Simulation summary

Compound	Symmetry	Theory	Remark	Top optical phonon [cm⁻¹]
Lu2SiO5	C2/c	DFT (r2SCAN)	without LO-TO splitting	809
BaPdPO6	P312	DFT (r2SCAN)	without LO-TO splitting	744
CaCu2SiSe4	I-42m	DFT (PBEsol)	without LO-TO splitting	407
Ti5Ir	P4/mmm	DFT (r2SCAN)	without LO-TO splitting	316